Computed values

| formula | case | method | result |
|---|---|---|---|
| the gas-phase insertion CuCl + SiF2 → Cu(SiClF2) | - | ωB97X-D3(BJ) | internuclear separation of the reacting Cu–Cl bond in the first reactant 2.08 Å; Cu–Cl Mayer bond order in the first reactant (reacting bond) 0.94; Hirshfeld partial charge on the Cu atom of the first reactant 0.42 e |
| gas-phase ligand exchange Cu(iPr-amd) + Al(CH3)2Cl → CuCl + Al(iPr-amd)(CH3)2 | iPr-amd: N,N'-diisopropylacetamidinate | ωB97X-D3(BJ) | r_Cu–Cl (new bond in product 1) 2.08 Å; MBO of the newly formed Cu–Cl bond in product 1 0.94; Hirshfeld charge of Cu in the first product 0.42 e; new Al–N bond length in the second product 1.94 Å; MBO(Al–N) for the new bond in the second product 1.30; Hirshfeld (stockholder) charge on the second product's Al atom 0.47 e |